Computed values

Ca vacancy diffusion in CaO₅Si₂ in #2 (ion charge: 2, path: the easiest) was studied in HSE06 on a learned potential's paths, where its migration energy equals 3.02 eV.